Calculated properties

Formula, Symmetry, lab value, Method, Result
β-Ca2SiO4, P21/c, "formation enthalpy -538 kcal/mol (β, single crystal, 298 K)", DFT (LDA), formation energy -3.42 eV per atom
K1 Li1 Mg1 Te2, I-4m2, -, r2SCAN+rVV10, net magnetic moment 0.00 μB per atom
Ca2 O6 Ru1 Tc1, P21/c, -, DFT-r2SCAN, lead of the best altermagnetic order over the best other -19.4 meV per magnetic atom
Mn3Cu4Si, P-6m2, -, DFT-r2SCAN, volume 12.6 Å³ per atom